compound  space group  system  theory  remark  result
Cu$_{2}$Pt$_{3}$Mo  P4/mmm, #123  -  DFT-r2SCAN  -  near-Fermi-level density of states (DOS, window half-width ≈ 0.2 eV) 0.561 states/eV per atom
ZrPdCuTl  F-43m  on the lattice of ZrPdAuTl  DFT-PBEsol  -  near-Fermi-level density of states (DOS, window half-width ≈ 0.2 eV) 0.419 states/eV per atom; mean magnitude of the group velocity on the Fermi surface 4.861 10⁵ m/s
PtU  Cmcm, #63  +3.6% biaxial strain in the (001) plane, other dimensions held  WC  -  near-Fermi-level density of states (DOS, window half-width ≈ 0.2 eV) 2.357 states/eV per atom; mean magnitude of the group velocity on the Fermi surface 1.344 10⁵ m/s; spin polarisation near the Fermi level 44.91 %
MoTi$_{4}$GeSi$_{2}$  Imm2, #44  +1.2% biaxial strain in the (001) plane  OFR2  -  near-Fermi-level density of states (DOS, window half-width ≈ 0.2 eV) 0.611 states/eV per atom
Co$_{2}$PtCuO$_{4}$  P2/m, #10  -  SCAN  -  near-Fermi-level density of states (DOS, window half-width ≈ 0.2 eV) 0.273 states/eV per atom
hafnium disilicide  P6$_{2}$22, #180  -  DFT-PBEsol  -  near-Fermi-level density of states (DOS, window half-width ≈ 0.2 eV) 0.340 states/eV per atom
Cu$_{5}$AgNi$_{2}$  Pmm2, #25  -  r²SCAN+rVV10  -  near-Fermi-level density of states (DOS, window half-width ≈ 0.2 eV) 0.485 states/eV per atom
SnIn$_{4}$Cu$_{3}$  P4mm, #99  -  DFT (LDA)  doubtful  near-Fermi-level density of states (DOS, window half-width ≈ 0.2 eV) 0.350 states/eV per atom
Bi$_{2}$CuAgBa  P4/nmm, #129  -  AM05  -  near-Fermi-level density of states (DOS, window half-width ≈ 0.2 eV) 0.378 states/eV per atom
SrMoPO2  P4/mmm  at 16 GPa  optB86b-vdW+U  -  near-Fermi-level density of states (DOS, window half-width ≈ 0.2 eV) 0.285 states/eV per atom
Pd$_{3}$Ni$_{4}$Co  Cmmm, #65  -  DFT-r2SCAN  -  near-Fermi-level density of states (DOS, window half-width ≈ 0.2 eV) 1.009 states/eV per atom; spin polarisation near the Fermi level -72.73 %; maximum local spin moment 2.167 μB
InFeRuTa  F$\bar{4}$3m, #216  -  vdW-DF3-opt2  -  near-Fermi-level density of states (DOS, window half-width ≈ 0.2 eV) 0.229 states/eV per atom; mean magnitude of the group velocity on the Fermi surface 2.248 10⁵ m/s; VRH shear modulus G 104.5 GPa; Young's modulus (Voigt–Reuss–Hill average) 271.2 GPa; second-order elastic constant C$_{11}$ 351.8 GPa; second-order elastic constant C$_{12}$ 159.7 GPa
AuNiSr$_{2}$  P6$_{3}$/mmc, #194  -  vdW-DF2  -  near-Fermi-level density of states (DOS, window half-width ≈ 0.2 eV) 0.778 states/eV per atom
ordered Si$_{2.5}$Sn$_{1.5}$C  Cm, #8  at 10 GPa  DFT-PBEsol  -  near-Fermi-level density of states (DOS, window half-width ≈ 0.2 eV) 0.201 states/eV per atom
aluminum diboride  P6/mmm, #191  +2% uniaxial strain along [11-20]  v2-sregTM  -  near-Fermi-level density of states (DOS, window half-width ≈ 0.2 eV) 0.122 states/eV per atom
FeY  P6$_{3}$/mmc, #194  -  DFT-r2SCAN  -  near-Fermi-level density of states (DOS, window half-width ≈ 0.2 eV) 1.076 states/eV per atom; mean magnitude of the group velocity on the Fermi surface 2.910 10⁵ m/s